Computed values

Crystal  System  Functional  Remark  Result
polar orthorhombic HfO<sub>2</sub> (space group 29) with cation-site Y at 6.25% and compensating O vacancies on 1.56% of the O sublattice  (111) epitaxial film, biaxial strain of -3%, alloy modelled by one Hf<sub>30</sub>Y<sub>2</sub>O<sub>63</sub> SQS, spatially uniform switching via a tetragonal structure  HSE06 on r2SCAN+rVV10 geometries  -  calculated band gap (at the transition state) 5.32 eV
CaF<sub>2</sub>(111) surface  reaction Ca* + F* + Si(CH3)3(OCH3)(g) → Ca(OCH3)* + SiF(CH3)3(g) at a top Ca atom (originally bonded to 7 F), surface unit cell of 1.52 nm²  r2SCAN+rVV10  not checked against measurements  ΔE<sub>rxn</sub> for the ligand-uptake step 0.28 eV